Computed values

PET-OMAD-S (machine-learned potential) run on Cd₃HgS₃Te in R3m finished: bulk modulus = 53 GPa